Within PBEsol+DMFT at 600 K, paramagnetic, BaRuO3 in P63/mmc (double counting: following, kelvin: 600) is found to have an Eg (DMFT, paramagnetic) of 0.0 eV, an effective mass enhancement from dynamical mean-field theory of 2.0, a DMFT electronic specific heat coefficient per formula unit of 22.7 mJ/(mol K²), a maximum single-axis long-lived local moment of the paramagnetic phase from DMFT of 0.8 μB and a largest equal-time local moment along one axis in DMFT of 1.67 μB.
Within PBEsol+DMFT at 600 K with a fixed double counting, paramagnetic, Ti2CrC3 in P-3m1 (double counting: fixed, kelvin: 600) is found to have an Eg (DMFT, paramagnetic) of 0.0 eV, an effective mass enhancement from dynamical mean-field theory of 1.6, a DMFT electronic specific heat coefficient per formula unit of 8.8 mJ/(mol K²), a maximum single-axis long-lived local moment of the paramagnetic phase from DMFT of 0.6 μB and a largest equal-time local moment along one axis in DMFT of 2.02 μB.
Within PBEsol+DMFT at 600 K with U = 6.7 eV and a fixed double counting, paramagnetic, NiPd3Zn in I4mm (u: 6.7, double counting: fixed, kelvin: 600) is found to have an Eg (DMFT, paramagnetic) of 0.0 eV.
Within PBEsol+DMFT at 600 K, paramagnetic, Li2YCo3O8 in R-3m (double counting: following, kelvin: 600) is found to have an Eg (DMFT, paramagnetic) of 0.0 eV, an effective mass enhancement from dynamical mean-field theory of 2.1, a DMFT electronic specific heat coefficient per formula unit of 51.4 mJ/(mol K²), a maximum single-axis long-lived local moment of the paramagnetic phase from DMFT of 0.6 μB and a largest equal-time local moment along one axis in DMFT of 1.41 μB.
Sr3NiH2O3 in P4/mmm (u: 12.0, double counting: following, kelvin: 600) was studied in PBEsol+DMFT at 600 K with U = 12 eV, paramagnetic, where its Eg (DMFT, paramagnetic) equals 0.0 eV, its effective mass enhancement from dynamical mean-field theory equals 2.3, its DMFT electronic specific heat coefficient per formula unit equals 7.1 mJ/(mol K²), its maximum single-axis long-lived local moment of the paramagnetic phase from DMFT equals 0.4 μB and its largest equal-time local moment along one axis in DMFT equals 1.07 μB.
Within PBEsol+DMFT at 600 K, paramagnetic, ThCo3Cu2 in P6/mmm (double counting: following, kelvin: 600) is found to have an Eg (DMFT, paramagnetic) of 0.0 eV, an effective mass enhancement from dynamical mean-field theory of 2.1, a DMFT electronic specific heat coefficient per formula unit of 62.0 mJ/(mol K²), a maximum single-axis long-lived local moment of the paramagnetic phase from DMFT of 0.6 μB and a largest equal-time local moment along one axis in DMFT of 1.52 μB.
Li3CrO4 in Pmn21 (u: 9.0, double counting: following, kelvin: 1200) was studied in PBEsol+DMFT at 1200 K with U = 9 eV, paramagnetic, where its Eg (DMFT, paramagnetic) equals 0.0 eV, its effective mass enhancement from dynamical mean-field theory equals 1.9, its DMFT electronic specific heat coefficient per formula unit equals 71.9 mJ/(mol K²), its maximum single-axis long-lived local moment of the paramagnetic phase from DMFT equals 1.0 μB and its largest equal-time local moment along one axis in DMFT equals 1.78 μB.
NbFeGe in P-62m (double counting: fixed, kelvin: 600) was studied in PBEsol+DMFT at 600 K with a fixed double counting, paramagnetic, where its Eg (DMFT, paramagnetic) equals 0.0 eV, its effective mass enhancement from dynamical mean-field theory equals 3.5, its DMFT electronic specific heat coefficient per formula unit equals 50.5 mJ/(mol K²), its maximum single-axis long-lived local moment of the paramagnetic phase from DMFT equals 1.4 μB and its largest equal-time local moment along one axis in DMFT equals 2.11 μB.